Simulation summary

Task: estimate the PBEsol on HSE06 geometries result for C on N's site next to C on N's site in BN (space group F-43m) (charge +1, spin 1/2, about C2v symmetry, nucleus: B with 4 N at 1.56 to 1.57 Å, 2.82 Å from the atom with the most spin).
Answer: ¹¹B isotropic HFCC -1.75 MHz, ¹¹B anisotropic hyperfine constant b (A∥ = a + 2b) -0.28 MHz, ¹¹B quadrupolar coupling constant CQ -0.09 MHz and net unpaired spin inside the atomic Voronoi polyhedron -0.001 electrons